First-principles data

formula; space group; case; theory; remark; result
YCrO4F; C2/m; -; r²SCAN; -; "maximum phonon frequency 1080 cm⁻¹; frequency of the uppermost LO branch as q → 0 1080 cm⁻¹; average phonon frequency ⟨ω⟩ 380 cm⁻¹; θD (from mean phonon frequency) 730 K; maximum phonon gap 331 cm⁻¹; E_ZPE 70.8 meV atom⁻¹"
ordered Mg0.2Zn0.8Se; P3m1; 300 K; r²SCAN; -; "frequency ω at which the normalized cumulative κL of 100 nm grains reaches 50% 65 cm⁻¹; frequency ω at which the normalized cumulative κL of 100 nm grains reaches 90% 119 cm⁻¹"
BaYAuTe3; Cmcm; -; r2SCAN and r2SCAN+rVV10; has imaginary modes; "electronic contribution to the dielectric constant 8.84; refractive index (RI) 2.97; n_max − n_min 0.210; reflectivity below the band gap 0.247; αel 32.7 Å³ per formula unit; highest polar longitudinal optical phonon frequency 180 cm⁻¹"
Zr4Ni2N; Fd-3m; -; r²SCAN; -; "1D u_rms(Zr) at 0 K 0.037 Å; 1D u_rms(Ni) at 0 K 0.051 Å; 1D u_rms(N) at 0 K 0.052 Å"